Simulation summary

[transition-state theory on rev-vdW-DF2//r2SCAN+rVV10 (no better than guessing on published processes)] bare Ru(0001) as against amorphous SiO₂ with 4.1 × 10¹⁴ OH/cm², initial uptake of (ethylcyclopentadienyl)(pyrrolyl)ruthenium after the inhibitor acetylacetone (enol) (100 Pa; a full layer wherever it stays), precursor partial pressure 10 Pa (remark: this method missed its lab check on sticking probabilities; first steps on ideal surfaces, not a film's selectivity; one patch of a glass that a learned potential made; the limits are for a further step that takes 1 s or no time; the slab has a lower form; this approach missed its lab check on selectivity; uptake on Ru(0001) is rough; uptake on SiO2 is rough): lower bound on log10 of the ratio of uptake rates, Ru(0001) to SiO₂, at 150 °C = -19.1, upper limit of log10(R_Ru(0001)/R_SiO₂) for uptake at 150 °C = -12.2